Q: What does WC give for Cu substituting for Pt in YPtBi (F-43m) (12.5% Cu)?
A: The computed gap between filled and empty levels is 0.000 eV.

Task: estimate the SevenNet-l3i5 (machine-learned potential) result for tetragonal magnesium gallium nitride (MgGaN) (No. 129).
Answer: volume 13.2 Å³/atom